Simulation summary

Within HSE06, one N atom replacing one O atom in amorphous In-Ga-Zn oxide (In:Ga:Zn atomic ratio 5:1:3) (remark: a learned potential made the glass; not checked against measurements, and a related check on crystals missed; a single hole may be bound too weakly) is found to have a std. dev. of the charge-state transition level ε(+1/0) over sites of 0.36 eV, a std. dev. of the charge-state transition level ε(0/-1) over sites of 0.48 eV, a site-to-site spread (1σ) in the (+1/0) defect level position above E_v of 0.32 eV and a site-to-site spread (1σ) in the (0/-1) defect level position above E_v of 0.48 eV.
Within DD-PBE0, a-Ga2O3 with interstitial H (remark: a learned potential made the glass; not checked against measurements) is found to have a std. dev. of the charge-state transition level ε(+1/-1) over sites of 0.19 eV, a site-to-site variation (standard deviation) of the +1/-1 level, after any energetically favourable hop at each charge of 0.18 eV and an RMS deviation of the transition level E(+1/-1) from its site average (only the hydride considered at q = -1) of 0.22 eV.
Within DD-PBE0, one N atom replacing one O atom in amorphous In-Ga-Zn oxide (In:Ga:Zn atomic ratio 1:4:1) (remark: a learned potential made the glass; not checked against measurements, and a related check on crystals missed; a single hole may be bound too weakly) is found to have a std. dev. of the charge-state transition level ε(+1/0) over sites of 0.39 eV, a std. dev. of the charge-state transition level ε(0/-1) over sites of 0.43 eV, a site-to-site spread (1σ) in the (+1/0) defect level position above E_v of 0.35 eV and a site-to-site spread (1σ) in the (0/-1) defect level position above E_v of 0.38 eV.
low-density amorphous InGaZnO4 (mass density 5.53 g/cm³) containing an H_i defect was studied in DD-PBE0 (remark: a learned potential made the glass; not checked against measurements), where its RMS deviation of the transition level E(+1/-1) from its site average (only the hydride considered at q = -1) equals 0.19 eV.
Within DD-PBE0, substitutional N on the O site in amorphous In-Zn-O (In:Zn = 1:3) (remark: a learned potential made the glass; not checked against measurements, and a related check on crystals missed; a single hole may be bound too weakly) is found to have a std. dev. of the charge-state transition level ε(+1/0) over sites of 0.41 eV, a std. dev. of the charge-state transition level ε(0/-1) over sites of 0.29 eV, a site-to-site spread (1σ) in the (+1/0) defect level position above E_v of 0.43 eV and a site-to-site spread (1σ) in the (0/-1) defect level position above E_v of 0.30 eV.
an O vacancy in amorphous In-Ga oxide (In:Ga = 1:5) was studied in HSE06 (remark: a learned potential made the glass; not checked against measurements; the RPA puts such levels lower in energy), where its std. dev. of the charge-state transition level ε(+2/0) over sites equals 0.41 eV, its site-to-site variation (standard deviation) of the +2/0 level, after any energetically favourable hop at each charge equals 0.28 eV and its standard deviation among sites of the +2/0 charge transition level, both charge states confined to one site equals 0.45 eV.
Within HSE06 (relaxed in HSE06), interstitial O in amorphous In-Zn oxide (In:Zn = 5:1) (remark: a learned potential made the glass; not checked against measurements, and a related check on crystals missed) is found to have a std. dev. of the charge-state transition level ε(0/-2) over sites of 0.16 eV, a std. dev. of the charge-state transition level ε(0/-1) over sites of 0.33 eV, a std. dev. of the charge-state transition level ε(-1/-2) over sites of 0.27 eV, a site-to-site spread (1σ) in the (0/-2) defect level position above E_v of 0.22 eV, a site-to-site spread (1σ) in the (0/-1) defect level position above E_v of 0.38 eV and a site-to-site spread (1σ) in the (-1/-2) defect level position above E_v of 0.28 eV.
N on O's site in amorphous In-Ga oxide (In:Ga = 3:1) was studied in HSE06 (remark: a learned potential made the glass; not checked against measurements, and a related check on crystals missed; a single hole may be bound too weakly), where its std. dev. of the charge-state transition level ε(+1/0) over sites equals 0.31 eV, its std. dev. of the charge-state transition level ε(0/-1) over sites equals 0.40 eV, its site-to-site spread (1σ) in the (+1/0) defect level position above E_v equals 0.32 eV and its site-to-site spread (1σ) in the (0/-1) defect level position above E_v equals 0.41 eV.
hydrogen interstitial defect in a-In-Ga-O, In/Ga = 2/1 was studied in HISS (remark: a learned potential made the glass; not checked against measurements; some of its traps are shallow in r2SCAN, and may ionise in a larger cell), where its std. dev. of the charge-state transition level ε(+1/-1) over sites equals 0.25 eV and its site-to-site variation (standard deviation) of the +1/-1 level, after any energetically favourable hop at each charge equals 0.24 eV.
V_O in a-In-Zn-O (In:Zn = 1:2) was studied in r2SCAN (remark: a learned potential made the glass; not checked against measurements; the RPA puts such levels lower in energy; leaves out sites that trap nothing; some of its traps are shallow in r2SCAN, and may ionise in a larger cell), where its std. dev. of the charge-state transition level ε(+2/0) over sites equals 0.34 eV, its site-to-site variation (standard deviation) of the +2/0 level, after any energetically favourable hop at each charge equals 0.30 eV and its standard deviation among sites of the +2/0 charge transition level, both charge states confined to one site equals 0.42 eV.
Within HISS, an H-occupied O vacancy in amorphous In-Ga oxide with In:Ga = 1:2 (remark: a learned potential made the glass; not checked against measurements; some of its traps are shallow in r2SCAN, and may ionise in a larger cell) is found to have a std. dev. of the charge-state transition level ε(+1/-1) over sites of 0.32 eV and a site-to-site variation (standard deviation) of the +1/-1 level, after any energetically favourable hop at each charge of 0.31 eV.
one N atom replacing one O atom in amorphous In-Ga-Zn oxide (In:Ga:Zn atomic ratio 10:1:1) was studied in r2SCAN (remark: a learned potential made the glass; not checked against measurements, and a related check on crystals missed), where its std. dev. of the charge-state transition level ε(+1/-1) over sites equals 0.28 eV and its site-to-site spread (1σ) in the (+1/-1) defect level position above E_v equals 0.29 eV.
Within DD-PBE0, an O vacancy holding one H in amorphous Ga-Zn oxide (Ga:Zn = 5:1) (remark: a learned potential made the glass; not checked against measurements) is found to have a std. dev. of the charge-state transition level ε(+1/-1) over sites of 0.27 eV and a site-to-site variation (standard deviation) of the +1/-1 level, after any energetically favourable hop at each charge of 0.22 eV.
Within HSE06 (relaxed in HSE06), substitutional Cl on the O site in amorphous In-Ga-O (In:Ga = 1:1) (remark: a learned potential made the glass; not checked against measurements; some of its traps are shallow in r2SCAN, and may ionise in a larger cell) is found to have a std. dev. of the charge-state transition level ε(+1/-1) over sites of 0.35 eV.
H_i defect in amorphous In-Ga-Zn oxide, cation ratio In:Ga:Zn = 2:1:2 was studied in HSE06 (remark: a learned potential made the glass; not checked against measurements; the RPA puts such levels lower in energy), where its RMS deviation of the transition level E(+1/-1) from its site average (only the hydride considered at q = -1) equals 0.18 eV.
the N_O defect in amorphous In2O3 was studied in r2SCAN (remark: a learned potential made the glass; not checked against measurements, and a related check on crystals missed; a single hole may be bound too weakly), where its std. dev. of the charge-state transition level ε(+1/0) over sites equals 0.41 eV, its std. dev. of the charge-state transition level ε(0/-1) over sites equals 0.36 eV, its site-to-site spread (1σ) in the (+1/0) defect level position above E_v equals 0.44 eV and its site-to-site spread (1σ) in the (0/-1) defect level position above E_v equals 0.37 eV.
Within HSE06, H_i defect in amorphous In-Ga-Zn oxide, cation ratio In:Ga:Zn = 1:1:2 (remark: a learned potential made the glass; not checked against measurements; the RPA puts such levels lower in energy; some of its traps are shallow in r2SCAN, and may ionise in a larger cell) is found to have a std. dev. of the charge-state transition level ε(+1/-1) over sites of 0.23 eV and a site-to-site variation (standard deviation) of the +1/-1 level, after any energetically favourable hop at each charge of 0.23 eV.
N on O's site in amorphous In-Ga-Zn oxide (In:Ga:Zn = 3:2:1) was studied in HSE06 (remark: a learned potential made the glass; not checked against measurements, and a related check on crystals missed; a single hole may be bound too weakly), where its std. dev. of the charge-state transition level ε(+1/0) over sites equals 0.36 eV, its std. dev. of the charge-state transition level ε(0/-1) over sites equals 0.32 eV, its site-to-site spread (1σ) in the (+1/0) defect level position above E_v equals 0.34 eV and its site-to-site spread (1σ) in the (0/-1) defect level position above E_v equals 0.34 eV.
N on O's site in amorphous In-Ga-Zn oxide (In:Ga:Zn = 2:1:3) was studied in r2SCAN (remark: a learned potential made the glass; not checked against measurements, and a related check on crystals missed; a single hole may be bound too weakly), where its std. dev. of the charge-state transition level ε(+1/0) over sites equals 0.36 eV, its std. dev. of the charge-state transition level ε(0/-1) over sites equals 0.38 eV, its site-to-site spread (1σ) in the (+1/0) defect level position above E_v equals 0.35 eV and its site-to-site spread (1σ) in the (0/-1) defect level position above E_v equals 0.37 eV.
Within DD-PBE0, an H-occupied O vacancy in amorphous Ga-Zn oxide with Ga:Zn = 1:2 (remark: a learned potential made the glass; not checked against measurements; some of its traps are shallow in r2SCAN, and may ionise in a larger cell) is found to have a std. dev. of the charge-state transition level ε(+1/-1) over sites of 0.22 eV and a site-to-site variation (standard deviation) of the +1/-1 level, after any energetically favourable hop at each charge of 0.29 eV.
O_i defect in amorphous In-Ga-Zn oxide, cation ratio In:Ga:Zn = 1:3:2 was studied in HSE06 (remark: a learned potential made the glass; not checked against measurements, and a related check on crystals missed), where its std. dev. of the charge-state transition level ε(0/-2) over sites equals 0.21 eV and its site-to-site spread (1σ) in the (0/-2) defect level position above E_v equals 0.21 eV.
an O vacancy in amorphous In-Ga-Zn oxide (In:Ga:Zn = 2:1:1) was studied in r2SCAN (remark: a learned potential made the glass; not checked against measurements; the RPA puts such levels lower in energy; some of its traps are shallow in r2SCAN, and may ionise in a larger cell), where its std. dev. of the charge-state transition level ε(+2/0) over sites equals 0.34 eV, its site-to-site variation (standard deviation) of the +2/0 level, after any energetically favourable hop at each charge equals 0.30 eV and its standard deviation among sites of the +2/0 charge transition level, both charge states confined to one site equals 0.28 eV.
Within HISS, one N atom replacing one O atom in amorphous In-Ga-Zn oxide (In:Ga:Zn atomic ratio 1:1:4) (remark: a learned potential made the glass; not checked against measurements, and a related check on crystals missed) is found to have a std. dev. of the charge-state transition level ε(+1/-1) over sites of 0.22 eV and a site-to-site spread (1σ) in the (+1/-1) defect level position above E_v of 0.21 eV.
one N atom replacing one O atom in amorphous In-Ga-Zn oxide (In:Ga:Zn atomic ratio 5:1:6) was studied in HISS (remark: a learned potential made the glass; not checked against measurements, and a related check on crystals missed; a single hole may be bound too weakly), where its std. dev. of the charge-state transition level ε(+1/0) over sites equals 0.49 eV, its std. dev. of the charge-state transition level ε(0/-1) over sites equals 0.45 eV, its site-to-site spread (1σ) in the (+1/0) defect level position above E_v equals 0.48 eV and its site-to-site spread (1σ) in the (0/-1) defect level position above E_v equals 0.46 eV.
an O vacancy holding two H in amorphous Ga-Zn oxide (Ga:Zn = 2:1) was studied in r2SCAN (remark: a learned potential made the glass; not checked against measurements; the RPA puts such levels lower in energy), where its std. dev. of the charge-state transition level ε(+2/0) over sites equals 0.22 eV and its site-to-site variation (standard deviation) of the +2/0 level, after any energetically favourable hop at each charge equals 0.28 eV.
interstitial H in amorphous In-Ga-Zn oxide (In:Ga:Zn = 3:1:1) was studied in HSE06 (remark: a learned potential made the glass; not checked against measurements; the RPA puts such levels lower in energy), where its RMS deviation of the transition level E(+1/-1) from its site average (only the hydride considered at q = -1) equals 0.16 eV.
Within r2SCAN, an O vacancy in amorphous Ga-Zn oxide (Ga:Zn = 1:5) (remark: a learned potential made the glass; not checked against measurements; the RPA puts such levels lower in energy) is found to have a std. dev. of the charge-state transition level ε(+2/0) over sites of 0.31 eV, a site-to-site variation (standard deviation) of the +2/0 level, after any energetically favourable hop at each charge of 0.27 eV and a standard deviation among sites of the +2/0 charge transition level, both charge states confined to one site of 0.28 eV.
Within HISS, one N atom replacing one O atom in amorphous In-Ga-Zn oxide (In:Ga:Zn atomic ratio 3:1:2) (remark: a learned potential made the glass; not checked against measurements, and a related check on crystals missed; a single hole may be bound too weakly) is found to have a std. dev. of the charge-state transition level ε(+1/0) over sites of 0.60 eV, a std. dev. of the charge-state transition level ε(0/-1) over sites of 0.62 eV, a site-to-site spread (1σ) in the (+1/0) defect level position above E_v of 0.59 eV and a site-to-site spread (1σ) in the (0/-1) defect level position above E_v of 0.65 eV.